First-principles data

With r²SCAN, we obtain for B2AsP (P-4m2) (1 + 1 superlattice) an orientationally averaged electronic relative permittivity ε_r,∞ of 9.076 and a direction-averaged n(0) of 3.013. With GGA-PBEsol, we obtain for ordered Sc₂Se₂Te₀.₅S₀.₅ (No. 12) (remark: doubtful) an orientationally averaged electronic relative permittivity ε_r,∞ of 11.41 and a direction-averaged n(0) of 3.379. With r²SCAN, we obtain for GaAlSTeSe (No. 1) an orientationally averaged electronic relative permittivity ε_r,∞ of 6.232 and a direction-averaged n(0) of 2.496. Calculations on Lu2ScBiO6 (R3) with AK13 yield an orientationally averaged electronic relative permittivity ε_r,∞ of 4.610, a direction-averaged n(0) of 2.147 and an optical birefringence (extraordinary minus ordinary) of -0.053. With r2SCAN+D3(BJ), we obtain for zinc-blende SrO (F-43m) an orientationally averaged electronic relative permittivity ε_r,∞ of 3.156, a direction-averaged n(0) of 1.777 and an optical birefringence (extraordinary minus ordinary) of 0.000. In the lab, SrO (Fm-3m) shows an electronic permittivity of 3.31 (square of refractive index, labelled sodium D line). In the lab, SrO (rock-salt, Fm-3m) shows a refractive index of 1.87 (at 589 nm). Calculations on ordered Al₀.₂₅In₀.₇₅OF (No. 156) with r²SCAN yield an orientationally averaged electronic relative permittivity ε_r,∞ of 2.942 and a direction-averaged n(0) of 1.715. With r2SCAN+D3(BJ)-ATM, we obtain for Lu₃ScN₂O₃ (No. 8) an orientationally averaged electronic relative permittivity ε_r,∞ of 5.071 and a direction-averaged n(0) of 2.252. With r²SCAN, we obtain for MgHfF6 (Fm-3m) an orientationally averaged electronic relative permittivity ε_r,∞ of 1.930, a direction-averaged n(0) of 1.389 and an optical birefringence (extraordinary minus ordinary) of 0.000. With GGA-PBEsol, we obtain for K₃Rh₃Te₅Se (No. 8) (remark: doubtful) an orientationally averaged electronic relative permittivity ε_r,∞ of 16.05 and a direction-averaged n(0) of 4.007. With GGA-PBEsol, we obtain for ordered Cd₀.₇₅Zn₀.₂₅Te (No. 25) (remark: doubtful) an orientationally averaged electronic relative permittivity ε_r,∞ of 9.096 and a direction-averaged n(0) of 3.016. Calculations on ordered CaBr₃.₅Cl₀.₅ (No. 1) with r²SCAN yield an orientationally averaged electronic relative permittivity ε_r,∞ of 4.479 and a direction-averaged n(0) of 2.116. With GGA-PBEsol, we obtain for Cs2Sb2OTe3 (P1) (remark: doubtful: differences from other cells or methods may come from unequal k-meshes, smearings or other settings) an orientationally averaged electronic relative permittivity ε_r,∞ of 7.950.